exit-channel complex of the gas-phase MoO2I2 + Si2H6 → MoH(O)2I + SiH3SiH2I ligand exchange, in the singlet electronic state | PBE0-D3(BJ)//ωB97X-D3(BJ) (remark: not checked against measurements) | relative enthalpy at 298 K (vs. separated reactants): 35.0 kJ mol⁻¹
amorphous GaZnO_x (Ga/Zn = 5/1), Ga atom (bonded to 5 O at 1.86 to 2.07 Å), pristine, quenched model 2 | r²SCAN with semicore states (remark: such values missed their lab check; a learned potential made the glass) | gallium-71 quadrupolar coupling C_Q: -18.4 MHz
gas-phase dissociative ionization e⁻ + BCl2(dmp) → BCl(dmp) + Cl⁺ + 2 e⁻, dmp: 3-dimethylaminopropyl | B2GP-PLYP-D3(BJ)//ωB97X-D3(BJ) (remark: not checked against measurements) | thermodynamic threshold (T = 0 K): 17.91 eV
polar orthorhombic (Pca21) HfO2 with Mo on 12.5% of the cation sites and compensating vacancies on 6.25% of the cation sites, stress-free, one quasi-random Hf26Mo4O64 cell, uniform polarization reversal through the tetragonal structure | PBEsol (remark: not checked against measurements; the tetragonal structure is distorted) | ferroelectric switching barrier: 82.7 meV per formula unit | energy of the switched state relative to the initial state, with the dopant sites unchanged: 37.8 meV per formula unit | P_s along c (ΔP/2): 41.3 μC/cm2
wurtzite GaN(0001) capacitor with shorted RuAl(110) electrodes, single-domain ferroelectric 8 cation planes thick, misfit taken up by straining CsCl-type RuAl, abrupt interfaces, P directed from plane 1 toward the opposite interface | r²SCAN+rVV10 (remark: not checked against measurements; the electrode is strained by up to 7.6%) | out-of-plane polar offset Δz(cation–anion) at cation plane 7: 0.64 Å | out-of-plane polar offset Δz(cation–anion) at cation plane 8: 0.70 Å
N in place of O in the a-SiO2 stack between TiN(001) electrodes, with an added 1.7 O/nm², 1.9 Å from the outermost electrode layer at interface 1, site with 2 Si + 1 Ti nearest neighbours, areal density 8.6×10¹³ cm⁻² | LAK (remark: one site in one model; not checked against measurements) | formation energy at the Fermi energy of the electrode, using N2 and O2 molecules as chemical potential references: 2.89 eV
tetragonal lithium rhodium hydride Li4RhH5 in I4/mmm, crystal structure from r2SCAN | PBEsol + Boltzmann transport with a constant mean free path (remark: the same calculation in r2SCAN missed its lab check) | ordinary R_H at 295 K (H ∥ a, low-field limit, negative if electron-like): -0.011 ×10⁻¹⁰ m³/C | normal Hall coefficient at 295 K in a weak magnetic field parallel to c (negative for n-type conduction): -6.26 ×10⁻¹⁰ m³/C | direction-averaged ordinary low-field Hall coefficient R_H at 295 K (negative for electrons): -2.09 ×10⁻¹⁰ m³/C
Ru at the Σ19 (116)[1-10] symmetric tilt grain boundary in bcc Mo, substituting for Mo, 1.63 solute atoms per nm² | LAK + Landauer transport (remark: the same calculation in r2SCAN missed its lab check on pure metals' clean boundaries; may not be converged) | solute contribution to the specific grain boundary resistance: -0.016 fΩ m² | ASR (area-specific resistance): 0.881 fΩ m² | mean electron reflectivity: 51.2 % | Landauer conductance per unit cross-sectional area: 0.5810 ×10¹⁵ S/m²
bilayer of α-In2Se3 (fourfold side down) sliding from AbBcA BaAcB to AbBcA CbBaC stacking, stacking listed bottom to top, anions in uppercase | optB86b-vdW (remark: not checked against measurements; a layer's own planes slip at some shifts, so it may keep its form only by symmetry) | cell parameter a (kept at the isolated-layer value): 4.047 Å
asymmetric 30.0° tilt grain boundary about [0001], (1 -2 1 0)/(1 -1 0 0) in hcp Ru | PBEsol (remark: not checked against measurements) | GB energy: 2.17 J/m²
product complex of the gas-phase ligand exchange SiH3N(CH3)2 + Al(CH3)3 → SiH2(CH3)(N(CH3)2) + AlH(CH3)2, in the singlet electronic state | PW6B95-D3(BJ)//ωB97X-D3(BJ) (remark: not checked against measurements) | relative enthalpy at 298 K (vs. separated reactants): -107.1 kJ mol⁻¹
H-terminated Si(100)-(2×1) (one H per dimer atom), Al atom (in C2H6Al; bonded to 2 C, and to Si of the surface) of reacted AlHMe2 (inserted into a surface Si-Si bond), adsorbate coverage of 0.85 per nm² | r²SCAN ΔSCF on r²SCAN+rVV10 geometries (remark: not checked against measurements; other products may be lower) | core-level Al 2p3/2 binding-energy shift (relative to Al bonded to H and 2 C in gaseous AlHMe2): -2.22 eV | initial-state part of the Al 2p3/2 shift (relative to Al bonded to H and 2 C in gaseous AlHMe2): 0.17 eV | final-state (screening) part of the Al 2p3/2 shift (relative to Al bonded to H and 2 C in gaseous AlHMe2): -2.39 eV
polar orthorhombic (Pca21) Hf0.5Zr0.5O2 with Al on 6.25% of the cation sites, Gd on 6.25% of the cation sites and compensating vacancies on 3.12% of the O sites, stress-free, one quasi-random Hf14Zr14Al2Gd2O62 cell, single domain, axis 1 the long one and 3 along the polarization as counted from fluorite | r²SCAN (remark: not checked against measurements) | piezoelectric constant e31: -0.05 C m⁻² | piezoelectric constant e32: -1.61 C m⁻² | piezoelectric constant e15: -0.19 C m⁻² | piezoelectric constant e24: 1.33 C m⁻²
[Mg(HO2)(OH)(H2O)3] (solvent: water), trigonal bipyramidal, singlet, ligand bound by 1 O, protonated at O; ligand, in any protonation state: peroxide | ωB97M-V/SMD//B3LYP-D4 with no outer waters | Mg charge in Knizia's intrinsic atomic orbital scheme: 1.66 e | IAO-derived net charge of bound HO2: -0.85 e | mean IAO charge of the aqua ligands: 0.03 e | partial charge on the hydroxide ligand from intrinsic atomic orbital analysis: -0.90 e | IAO partial charge of the most positively charged hydrogen atom: 0.436 e
Mg at the Σ17 (410)[001] symmetric tilt grain boundary in fcc Cu, 1.26 at/nm² of solute | r²SCAN (remark: this method missed its lab check) | minimum segregation energy over all sites, relative to the most stable bulk Cu site (negative if bound): -0.99 eV
TiN(111) slab capped by a complete O plane in place of the next N plane, with one O–H bond per three capping O atoms, C atom (bonded to 3 F and C; one of 2 alike) of intact adsorbed hexafluoroacetylacetone (enol), adsorbate coverage of 1.08 per nm² | RPBE ΔSCF on r²SCAN+rVV10 geometries (remark: not checked against measurements; an idealized termination; a bond of the surface opens) | core-level C 1s binding-energy shift (relative to C bonded to 3 F and C in gaseous Hhfac, 1.32, 1.34, 1.35 and 1.54 Å from its heavy neighbours, after adding the adsorbate-free surface's work function): -3.38 eV